amorphous Ga-Zn oxide (Ga:Zn = 1:5), O atom (bonded to 1 Ga and 2 Zn; 3.38 Å from the defect) at interstitial H (charge -1; as H on metal; nearest metals Zn at 1.6 Å, Zn at 1.7 Å, Zn at 2.5 Å, Zn at 3.0 Å and Ga at 3.0 Å) by r2SCAN meta-GGA (remark: such values missed their lab check; a learned potential made the glass; usually not the lowest form at this charge; includes a lasting rearrangement of the glass) => oxygen-17 quadrupolar coupling C_Q 4.17 MHz, η (EFG) 0.23
amorphous 1:1:2 indium-gallium-zinc oxide, O atom (bonded to 2 Ga and 1 Zn at 1.85 to 2.00 Å), sample 8, generated by quenching, no defect introduced by LAK on r2SCAN geometries (remark: such values missed their lab check; a learned potential made the glass) => oxygen-17 quadrupolar coupling C_Q 4.34 MHz
amorphous 10:1:1 indium-gallium-zinc oxide, O atom (bonded to 2 In and 1 Zn; 3.19 Å from the defect) at an O vacancy (charge +2; the missing O was bonded to 2 In and 1 Zn; nearest metals Zn at 2.2 Å, In at 2.3 Å, In at 2.9 Å, Ga at 3.0 Å and In at 3.6 Å) by r2SCAN meta-GGA (remark: such values missed their lab check; a learned potential made the glass) => oxygen-17 quadrupolar coupling C_Q 5.59 MHz, η (EFG) 0.45
amorphous ternary oxide containing indium and gallium in a mole ratio of 2 to 1, O atom (bonded to 2 In and 1 Ga; 3.35 Å from the defect) at an O vacancy with one H 2.6 Å away (charge -1; as H on metal; the missing O was bonded to 3 In and 1 Ga; the metals nearest to the vacant site are In at 1.7 Å, Ga at 2.2 Å, In at 2.2 Å, Ga at 2.5 Å and Ga at 3.5 Å) by LAK on r2SCAN geometries (remark: such values missed their lab check; a learned potential made the glass; metals trap two of the electrons, and in HSE06 such forms are almost never as stable as charge +1) => oxygen-17 quadrupolar coupling C_Q 4.30 MHz